PBEsol on HSE06 geometries run on wurtzite AlN (P63mc), Ga on Al's site next to Li on Al's site, charge +1, spin 3/2, about Cs symmetry finished: net spin on all the Al atoms = 0.05 electrons, net spin on all the Ga atoms = 0.00 electrons, net spin on all the Li atoms = 0.10 electrons, net spin on all the N atoms = 2.84 electrons